Calculated properties

Formula, Space group, experimental value, Method, Result
NbCu2Zn3, P4/mmm, -, r2SCAN meta-GGA, D_calc 8.490 g/cc; mean nearest-neighbor separation 2.570 Å; lattice parameter a 2.853 Å; c 9.997 Å; avg. NN distance at the Cu site (8 neighbors) 2.527 Å
NaGaO2, I-42d, "NaGaO2 (β-NaFeO2 type, Pna21): density = 3.91 g/cm³", r2SCAN meta-GGA, D_calc 4.024 g/cc; mean nearest-neighbor separation 1.971 Å; lattice parameter a 5.176 Å; c 7.685 Å; avg. NN distance at the Na site (4 neighbors) 2.320 Å
ordered Hf₀.₅Ti₁.₅GaN, "P3m1, trigonal", -, r2SCAN meta-GGA, D_calc 7.500 g/cc; mean nearest-neighbor separation 2.276 Å; lattice parameter a 3.056 Å; c 13.40 Å; avg. NN distance at the Ti site (3 neighbors) 2.091 Å
BiY₃Se₆, "Pm, monoclinic", -, r2SCAN+D3(BJ), D_calc 5.530 g/cc; mean nearest-neighbor separation 2.790 Å; lattice parameter a 7.164 Å; b lattice parameter 4.114 Å; c 9.971 Å; β (conventional cell) 104.0 degrees
Sc₄LaBi₃O₁₂, "P1, triclinic", -, DFT (PBEsol), D_calc 7.033 g/cc; mean nearest-neighbor separation 2.104 Å; lattice parameter a 5.702 Å; b lattice parameter 5.705 Å; c 9.995 Å; average distance between Bi and its 4 nearest neighbours 2.287 Å
LaPd₃Au₂, "P6/mmm, hexagonal", -, r2SCAN meta-GGA, D_calc 12.11 g/cc; mean nearest-neighbor separation 2.811 Å; lattice parameter a 5.498 Å; c 4.464 Å; avg. NN distance at the La site (18 neighbors) 3.419 Å
ordered Cu₂SnSTe₀.₅Se₁.₅, "P1, triclinic", -, r2SCAN meta-GGA, D_calc 5.536 g/cc; mean nearest-neighbor separation 2.377 Å; lattice parameter a 6.625 Å; b lattice parameter 6.914 Å; c 6.938 Å; average distance between Se and its 4 nearest neighbours 2.460 Å
Li2BaTe2, P-3m1, -, r2SCAN meta-GGA, D_calc 4.290 g/cc; mean nearest-neighbor separation 2.939 Å; lattice parameter a 4.776 Å; c 7.964 Å; avg. NN distance at the Te site (4 neighbors) 2.876 Å
MgPbSe₂, "Pmn2₁, orthorhombic", -, HSE06 hybrid DFT, D_calc 5.903 g/cc; mean nearest-neighbor separation 2.739 Å; lattice parameter a 3.976 Å; b lattice parameter 10.27 Å; c 5.366 Å; avg. NN distance at the Pb site (4 neighbors) 2.992 Å
ZnHg4Te5, R3m, -, r2SCAN meta-GGA, D_calc 7.335 g/cc; mean nearest-neighbor separation 2.785 Å; lattice parameter a 4.583 Å; c 56.23 Å; avg. NN distance at the Zn site (4 neighbors) 2.724 Å
In6Sb3Te2Se, C2/m, -, r2SCAN meta-GGA, D_calc 6.818 g/cc; mean nearest-neighbor separation 2.977 Å; lattice parameter a 13.51 Å; b lattice parameter 6.116 Å; c 8.601 Å; β (conventional cell) 107.9 degrees
CdSnS2, P4/mmm, -, r2SCAN meta-GGA, D_calc 5.510 g/cc; mean nearest-neighbor separation 2.807 Å; lattice parameter a 3.981 Å; c 5.615 Å; avg. NN distance at the Cd site (6 neighbors) 2.812 Å
FrK₃Br₄, "Cmmm, orthorhombic", -, HSE06 hybrid DFT, D_calc 3.333 g/cc; mean nearest-neighbor separation 3.379 Å; lattice parameter a 9.793 Å; b lattice parameter 13.81 Å; c 4.862 Å; avg. NN distance at the K site (6 neighbors) 3.405 Å
ordered Ba₀.₅Sr₀.₅SnS₂, "P2/m, monoclinic", -, r2SCAN meta-GGA, D_calc 4.410 g/cc; mean nearest-neighbor separation 2.991 Å; lattice parameter a 7.406 Å; b lattice parameter 4.285 Å; c 7.433 Å; β (conventional cell) 109.5 degrees
P₂O₂Te, "I4/mmm, tetragonal", -, r2SCAN meta-GGA, D_calc 5.137 g/cc; mean nearest-neighbor separation 2.248 Å; lattice parameter a 3.508 Å; c 11.64 Å; avg. NN distance at the P site (4 neighbors) 2.032 Å
GaS, "Pnnm, orthorhombic", GaS (P63/mmc): density = 3.86 g/cm³ (298 K), DFT (PBEsol), D_calc 4.221 g/cc; c 3.638 Å